According to DFT (LDA), triclinic C3H3N7O3 (space group P-1) has a calculated smallest direct gap of 3.228 eV.

According to DFT-HSE06, monoclinic RbInI4O12 (space group C2) (+0.5% biaxial strain parallel to (001)) has a calculated smallest direct gap of 4.575 eV.